{"compound": "Zr2PdAl3", "space_group": "R-3m", "method": "RPA@r²SCAN", "ΔH_f [eV/atom]": -0.7}
{"compound": "TmBi2O4Br", "space_group": "P4/mmm", "system": "-0.75% (001) biaxial strain", "method": "HISS", "remark": "doubtful: the run may have ended in a false, metastable or unconverged electronic or spin state", "total magnetic moment per atom [μ_B/atom]": 0.2}
{"compound": "PdCuIn4", "space_group": "I422", "method": "r²SCAN+rVV10", "remark": "doubtful: it includes the strain energy of another functional's geometry", "ΔH_f [eV/atom]": -0.2}
{"compound": "L12 TaRh3", "method": "DFT-r2SCAN", "ΔH_f [eV/atom]": -0.6}
{"compound": "WAl5", "space_group": "R32", "system": "+1.2% axial strain in the [1-100] direction", "method": "EAM (force field)", "remark": "doubtful: it relaxed to a cell whose proportions differ from the given one's by over 8%", "strain energy [meV atom⁻¹]": 0.556, "stress along the uniaxial loading direction (positive for tension) [GPa]": 0.843}
{"compound": "YN", "space_group": "P63/mmc", "system": "+1.5% shear strain between [1-100] and [11-20]", "method": "DFT (LDA)", "strain energy [meV atom⁻¹]": 0.209, "τ [GPa]": 0.270}
{"compound": "chalcopyrite CdSiP2", "system": "+2% (100) biaxial strain, out-of-plane dimension fixed", "experimental value": "unstrained CdSiP2 (chalcopyrite, I-42d): smallest direct gap = 2.71 eV (90 K, thermoreflectance)", "method": "DFT-PBEsol", "computed min. direct gap [eV]": 1.372}
{"compound": "Nb3Ge5As", "space_group": "C2", "method": "optPBE-vdW", "density of states within about 0.2 eV of the Fermi energy [states/eV per atom]": 0.375}